At the r²SCAN on HSE06 geometries level, an yttrium–zirconium defect pair (Y_Al–Zr_Al) in alpha-Al2O3 (q = -1, S = 1, approximate C1 symmetry) shows a total aluminum spin population of 0.06 electrons, a total oxygen spin population of 0.54 electrons, a total yttrium spin population of 0.33 electrons and a total zirconium spin population of 1.08 electrons.